{"compound": "tetragonal FePt12In3", "space_group": "P4/mmm, no. 123", "method": "DFT-PBEsol", "compression modulus [GPa]": 235}
{"compound": "B5PAs2Sb2", "space_group": "I-4m2", "method": "DFT-PBEsol", "compression modulus [GPa]": 129}
{"compound": "hexagonal MnNbGaC", "space_group": "P-6m2, no. 187", "method": "DFT-r2SCAN", "compression modulus [GPa]": 147}
{"compound": "tetragonal CaLaCd", "space_group": "I4mm, no. 107", "method": "vdW-DF-cx", "compression modulus [GPa]": 36}
{"compound": "NiAuAgIn2", "space_group": "P3m1", "method": "PET-OMat-S (machine-learned potential)", "compression modulus [GPa]": 85}
{"compound": "monoclinic NaAg2VS3Se", "space_group": "Cm, no. 8", "method": "DFT-PBEsol", "compression modulus [GPa]": 18}
{"compound": "rhombohedral MgFeC2O6", "space_group": "R-3, no. 148", "method": "MACE-MPA-0 (machine-learned potential)", "compression modulus [GPa]": 107}
{"compound": "rhombohedral B7P4Sb3", "space_group": "R3m, no. 160", "method": "MACE-MPA-0 (machine-learned potential)", "compression modulus [GPa]": 136}
{"compound": "tetragonal Sc4RuNi", "space_group": "I422, no. 97", "system": "at 4 GPa", "method": "DFT-PBEsol", "compression modulus [GPa]": 111}
{"compound": "cubic TiV2Cr", "space_group": "Fm-3m, no. 225", "method": "DFT-r2SCAN", "compression modulus [GPa]": 184}
{"compound": "monoclinic Pt2NiCu3", "space_group": "C2/m, no. 12", "method": "EAM (force field)", "compression modulus [GPa]": 176}
{"compound": "MgCdHgS3", "space_group": "C2221", "method": "DFT-PBEsol", "compression modulus [GPa]": 60}